Computed values

compound & space group & case & functional & remark & result \\
\hline
parallel-plate capacitor of wurtzite-type Al0.67Sc0.33N(0001) with both Pt(111) plates grounded & - & 8 cation planes thick, ordered alloy with zigzag chains of the rarer cation, fcc Pt strained to fit the film, abrupt single-domain model, with 1 N removed and 1 O added for each outermost cation at its top interface & PBEsol on r²SCAN+rVV10 geometries & not checked against measurements & areal energy difference ΔE/A (polarised up minus polarised down) 0.01 J m-2 \\
3C-SiC & - & silicon-site aluminum adjacent to a carbon monovacancy, 3C polytype, charge 0, spin 1/2, about Cs symmetry, nucleus: Al with 3 C at 1.96 to 1.97 Å, part of the defect, 3.1 Å from the atom with the most spin & DFT-HSE06 & the isotropic part lacks core polarization & isotropic hyperfine parameter a for ²⁷Al -13.9 MHz; ²⁷Al anisotropic hyperfine constant b (A∥ = a + 2b) 1.29 MHz \\
adsorbate-free Ir(111) & - & I atom (bonded to Ti, and to 2 Ir of the surface; one of 2 alike) of intact adsorbed TiI4, θ = 0.98 nm⁻² & r²SCAN on r²SCAN+rVV10 geometries & partly dissociated, with a bond stretched by over 18%; at best metastable, as a reacted form is lower & net Bader charge of the iodine atom in the ground state -0.15 e; Bader charge on I in the core-hole state, including the charge of the hole 0.08 e; adsorbate's uptake of Bader electrons in response to core ionisation (overstates the charge transfer) 0.86; initial-state I 3d5/2 CLS range over like atoms (max − min) 0.12 eV \\
diamond cubic Si & Fd-3m & boron substitutional adjacent to a platinum substitutional, overall spin moment 0 μB when the defect charge is +1, 1 μB when it is 0 & r²SCAN + one-dimensional multiphonon theory with HSE06 coupling & other routes probably dominate; such values missed their lab check badly, and real capture can be far faster & direct multiphonon-emission cross section for valence-band hole capture at 300 K, q = 0 1.1e-14 cm² \\
cleavage of the Sc–O bond by H2O2 (O–O bond retained) in water for the ScF2(H2O)-OSc(OH)2(H2O) cluster model of Sc2O3 & - & plus 3 explicit H2O, etchant conc. 1 M, route beginning with attachment of the incoming group to the metal & LC-ωPBE-D3(BJ)/SMD//B3LYP-D4 & this method missed its lab check; in ωB97M-V/SMD it lies below a neighboring minimum, so is no barrier from that side; includes the metal's uptake of water; the metal may hold too few waters; forms with a further bridge, which can be much lower, were left out & relative Gibbs energy of TS2 (hydrogen transfer, 25 °C, separated reactants as zero) -78.3 kJ/mol; G(TS3, H transfer) − G(isolated reactants) at 25 °C -85.6 kJ/mol \\
amorphous SiO2 slab bearing 4.1 OH per square nanometer of surface & - & band of the Si-C stretch of C bonded to two C and Si (mixed with the C-C stretch of CH bonded to two C; bend of CH bonded to two C; one mode per cell) at the reacting site after the step O-H* + SiPh(OMe)3 → O-SiPh(OMe)2* + MeOH, in-plane cell area of 1.5 nm² & r²SCAN+rVV10 & one small patch, and a learned potential made the glass; the product may have lower forms & mean internuclear distance r of the bonds taking part in the stretch 1.833 Å; longitudinal Cartesian force constant between the bonded atoms 16.8 eV/Å²; band composition (share of the assigned motion) 33 % \\
amorphous oxide of Ga and Zn in the atomic ratio 2:1 & - & O atom (neighbours Ga at 1.80 Å (which has 4 O), Zn at 1.90 Å (4 O), Zn at 1.97 Å (5 O)), quenched structure 7, no defects, broadening of 1 eV, energy axis shifted so the ZnO peak matches experiment & r²SCAN with a full core hole & not checked against measurements; a learned potential made the glass & absolute height of the 1st of 3 peaks in the oxygen K-edge absorption spectrum 0.77 Mb; cross section at the 2nd of 3 maxima in the O K-edge NEXAFS 0.89 Mb; O K-edge XANES peak cross-section (peak 3 of 3) 0.46 Mb \\
the aqueous equilibrium [Ru(NO3)(H2O)5]⁺ + NO3⁻ ⇌ [Ru(NO3)2(H2O)4] + H2O & - & ligand, in any protonation state: nitrate & ωB97M-V/SMD//B3LYP-D4 with no outer waters & this method missed its lab check; the method's mean absolute error on like measurements is 9.3 log units & log stability constant (log₁₀ K) at 25 °C 1.2; ΔG° of reaction at 25 °C -6.8 kJ/mol \\
formation of atomic silicon and hexafluoroacetylacetonate from SiOC(CF3)(CHC(CF3)(O)) on Rh(100) (all species adsorbed) & - & hfac: hexafluoroacetylacetonate & harmonic transition-state theory on optB88-vdW//rev-vdW-DF2 & the same calculation in rev-vdW-DF2 missed its lab check on barriers; the barrier may be too low, as DFT didn't follow the whole path & log10 of the rate constant of the forward reaction in s⁻¹ at 200 °C 7.8; log10 of the rate constant of the forward reaction in s⁻¹ at 300 °C 8.7; log10 of the rate constant of the forward reaction in s⁻¹ at 400 °C 9.4; log10(k_rev/s⁻¹) at 300 °C, per site at unit coverages 5.7 \\
zinc-blende GaAs & - & arsenic-site oxygen adjacent to a gallium monovacancy, overall spin moment 2 μB when the defect charge is 0, 1 μB when it is -1 & DD-r²SCAN + one-dimensional multiphonon theory with HSE06 coupling & the carrier changes its orbital on the way; from an extrapolated curve; near or past the s-wave limit, so it only shows fast capture; such values missed their lab check badly, and real capture can be far faster & direct multiphonon-emission cross section for valence-band hole capture at 300 K, q = -1 3.1e-13 cm² \\
cubic PtAl & P213 & suspended (100)-oriented film, 1.22 nm in thickness,, 10 atomic layers, Al/Pt termination on both surfaces, each cut 0.92 Å above the next Al/Pt layer, ordered Cl adlayer on the top surface at 4.2 atoms/nm², T = 300 K, transport along the lower-conductance in-plane <100> direction & PBEsol on rescaled r²SCAN geometries & not checked against measurements & ballistic-limit G/W (chemical potential shift Δμ = -0.2 eV) 5.03 G₀/nm; ballistic-limit G/W (chemical potential shift Δμ = -0.1 eV) 3.50 G₀/nm; ballistic-limit G/W (chemical potential shift Δμ = +0.1 eV) 4.42 G₀/nm; ballistic-limit G/W (chemical potential shift Δμ = +0.2 eV) 4.47 G₀/nm \\
amorphous oxide of Ga and Zn in the atomic ratio 1:1 & - & O atom (bonded to 2 Ga and 1 Zn; to 1 Ga and 2 Zn without the defect; 3.83 Å from the defect) at an O vacancy (charge +2; the missing O was bonded to 2 Ga and 1 Zn; nearest metals Ga at 2.0 Å, Ga at 2.1 Å, Zn at 2.1 Å, Ga at 2.2 Å and Ga at 3.2 Å) & DFT-r2SCAN & not checked against measurements; a learned potential made the glass; includes a lasting rearrangement of the glass; without the cell's charged background, about 0.2 eV higher per unit of positive charge; with the core hole its sign may differ & initial-state contribution to the O 1s binding energy shift from the average over O atoms in the defect-free film 0.20 eV; initial-state O 1s core-level binding energy shift relative to the same atom in the defect-free structure 0.51 eV \\
clean (10-10)-oriented GaN surface & - & surface Ga atom (bonded to 4 N, and to Al of the adsorbate; 1.1 Å below the adsorbate-free surface's top heavy atom) beside reacted AlEt3 (split into C2H5Al (on Ga and N) and 2 × C2H5 (on Ga)), θ = 1.01 nm⁻² & r²SCAN+rVV10 & other products may be lower & shortest Ga–N bond length 1.86 Å; longest Ga–N bond length 1.96 Å; surface–adsorbate Ga–Al bond length 2.45 Å \\
cubic RuTi & Pm-3m & vacancy-mediated migration of osmium, Ru-site substitutional–vacancy pair, vacancy also on the Ru site & DFT-r2SCAN & - & q_Bader(Os) at the transition state -1.40 e; m_Os at the TS 0 Bohr magnetons; transition-state relaxation volume 2.5 Å^3; closest Os-Ti contact in the saddle-point configuration 2.37 Å \\
ordered Hf0.5Zr0.5O2 & Cmmm & zirconium-site rhodium & DFT-HSE06 & - & distance between Rh and its nearest neighbor O in the -1 charge state 2.07 Å; distance of the Rh atom from the lattice site, charge -1 0.00 Å; distance between Rh and its nearest neighbor O in the -2 charge state 2.12 Å; distance of the Rh atom from the lattice site, charge -2 0.00 Å; distance between Rh and its nearest neighbor O in the -3 charge state 2.23 Å; distance of the Rh atom from the lattice site, charge -3 0.00 Å \\
orthorhombic ZrSi2 & Cmcm & vacancy-mediated migration of antimony, substitutional on the Si site, bound to V_Si, lattice parameters c < a < b, chemical-potential bounds set by elemental phases or spontaneous vacancies, no competing compounds & optB86b-vdW on r²SCAN geometries & the same calculation in r2SCAN missed its lab check; diffusion in real samples may be far faster & activation energy for diffusion including vacancy formation in the zirconium-rich limit 0.68 eV; activation energy for diffusion including vacancy formation in the silicon-rich limit 1.69 eV \\
single F-for-O substitution in an amorphous oxide with cation composition In:Ga:Zn = 2:3:1 & - & average over sites & r²SCAN + transition-state theory & a learned potential made the glass; not checked against measurements; a lower hop is often missed; one hop doesn't show how mobile it is & log10 of the lowest-barrier F jump rate, s⁻¹, charge state +1, T = 100 °C -7.7; log10 of the lowest-barrier F jump rate, s⁻¹, charge state +1, T = 250 °C -1.8; log10 of the lowest-barrier F jump rate, s⁻¹, charge state +1, T = 400 °C 1.5 \\
hexagonal AlN & P63mc & cleavage along the (11-22) plane, wurtzite, non-planar (corrugated) fracture plane whose faces interpenetrate by 0.31 Å, Al outermost on one face, N on the other & DFT-r2SCAN & this cut was chosen for its relaxed work, and a flat one may break fewer bonds & largest site magnetic moment with the two halves pulled rigidly apart by 1.9 Å 0.33 Bohr magnetons; largest site magnetic moment with the two halves pulled rigidly apart by 2.6 Å 0.60 Bohr magnetons; largest site magnetic moment with the two halves pulled rigidly apart by 3.6 Å 0.60 Bohr magnetons \\
rearranged form of amorphous InGaZnO4 with OH & - & recoil ejection of Ga(OH) from the surface, kick along the outward normal to the group Ga(OH) as a whole, which has 3 Ga-O bonds to the surface and whose Ga lies 2.48 Å below the highest atom, 1.16 nm² cell at 0 K, one trajectory after a recoil of 16.61 eV, the departing fragment being the kicked atoms with any ligands that hung on them, less any that have broken away & r²SCAN molecular dynamics & may be off, as the trajectory didn't conserve energy well; a learned potential made the glass & vertical rise of the escaping fragment at 8.73 fs 0.52 Å; vertical rise of the escaping fragment at 17.73 fs 1.03 Å; vertical rise of the escaping fragment at 28.23 fs 1.56 Å; vertical rise of the escaping fragment at 38.73 fs 2.03 Å; vertical rise of the escaping fragment at 52.23 fs 2.55 Å; vertical rise of the escaping fragment at 65.73 fs 3.01 Å \\
an SnS-type monolayer of Pb2SSe (Pb and S above, Pb and Se below) & - & relaxed from a polar start & HSE06 on r²SCAN+rVV10 geometries & not checked against measurements & VBM vs. top-side vacuum level at fractional position 0.84 along Γ–X, counted from Γ -4.640 eV; conduction band minimum relative to the vacuum above (at 0.84 of the way from Γ to X) -2.598 eV \\
fluorinated α-Al2O3(0001), with 15.3 F per nm² & - & ligand transfer F* + SiBr4 → Br* + SiFBr3, which hands Br to a top Al atom (originally bonded to 3 O and 3 F), 1.37 nm² cell & r²SCAN+rVV10 & not checked against measurements & adsorption energy before reaction (negative if bound) -0.36 eV; reaction energy with the surface in its lowest-energy configuration found, separated reactants to separated products 0.89 eV \\
gas-phase ligand exchange Pt(CH3)3Cp + Zn(C2H5)2 → Pt(C2H5)(CH3)2Cp + Zn(C2H5)(CH3) & - & - & PBE0-D3(BJ)//ωB97X-D3(BJ) & not checked against measurements; DFT didn't confirm the whole path; part of the path wasn't followed, so the barrier may be higher & enthalpy of the singlet transition state for step 2 of 2 relative to the separated reactants at 298 K 95.3 kJ/mol \\
bare wurtzite ZnO(10-10) & - & reaction NH3 → NH2* + H* (dissociative adsorption), in-plane supercell area of 1.34 nm² & r²SCAN+rVV10 & charges from the smooth valence density & net Bader charge of the reacting Zn at the TS 1.24 e; net Bader charge of the reacting O at the TS -1.30 e; net Bader charge of the reacting N at the TS -1.34 e; net Bader charge of the reacting H at the TS 0.59 e \\
the reaction Mo(NH2)(PF3)4* → Mo(PF3)4* + NH2* on Mo/N-terminated β-Mo2N(001) & - & - & harmonic transition-state theory on RPBE//rev-vdW-DF2 & only an estimate, as no saddle converged & log10 of the rate constant of the forward reaction in s⁻¹ at 200 °C 0.7; log10 of the rate constant of the forward reaction in s⁻¹ at 300 °C 3.0; log10 of the rate constant of the forward reaction in s⁻¹ at 400 °C 4.6; log10(k_rev/s⁻¹) at 300 °C, per site at unit coverages -2.7 \\